Simulation summary

With r2SCAN meta-GGA, we obtain for ordered BiI₀.₅Br₂.₅ in P1 (remark: doubtful: it includes the strain energy of another functional's geometry) a mixing energy relative to BiBr₃ and BiI₃ in the R3̄ structure of 2.382 meV per atom.